Simulation summary

DFT-r2SCAN gives monoclinic Er1 O6 Sc3 (space group Pc, #7) (no spin) a crystallographic density Dx of 5.43 g/cm3.

DFT-PBEsol predicts that Li3Ru2CuSi2 (space group R-3m) has a crystallographic density Dx of 5.66 g/cm3 and a density of states at the Fermi level of 0.20 per eV per atom.

DFT-r2SCAN gives TaGeB (space group Cmcm) a crystallographic density Dx of 11.77 g/cm3, a cohesive energy of 6.32 eV/atom and a density of states at the Fermi level of 0.137 per eV per atom.

DFT-r2SCAN gives cubic F7 Li4 Sc1 (space group F-43m, #216) a crystallographic density Dx of 2.31 g/cm3, an energy above the lowest-energy combination of other phases of 21 meV atom⁻¹ and a cohesive energy of 4.89 eV/atom.

DFT-r2SCAN predicts that tetragonal zinc indium telluride (space group I-4, #82) has a crystallographic density Dx of 5.56 g/cm3, an energy above the lowest-energy combination of other phases of -16 meV atom⁻¹ and a cohesive energy of 2.70 eV/atom. As measured, it has a density of 5.83 g/cm³ (defect chalcopyrite).

DFT-r2SCAN predicts that triclinic B3 Cs1 O8 W1 (space group P1, #1) has a crystallographic density Dx of 3.93 g/cm3 and a cohesive energy of 6.31 eV/atom.

DFT-r2SCAN gives hexagonal Ag1 La3 S7 Si1 (space group P6₃, #173) a crystallographic density Dx of 4.65 g/cm3, an energy above the lowest-energy combination of other phases of -32 meV atom⁻¹ and a cohesive energy of 5.20 eV/atom.

r2SCAN+rVV10 predicts that tetragonal Hg1 In2 Pd1 Ra1 (space group I4mm, #107) has a crystallographic density Dx of 9.31 g/cm3, an energy above the lowest-energy combination of other phases of 42 meV atom⁻¹, a cohesive energy of 2.95 eV/atom and a density of states at the Fermi level of 0.66 per eV per atom.